The (111) face of diamond cubic silicon [Fd$\bar{3}$m, No. 227] (15.7 Å film, hydrogen-capped) was studied in HSEsol, where its electron affinity equals 3.68 eV. Within DFT (LDA), the (0001) face of GaAlO$_3$ (gallium aluminum oxide) [R$\bar{3}$, No. 148] (8.9 Å film) is found to have an electron affinity of 3.53 eV.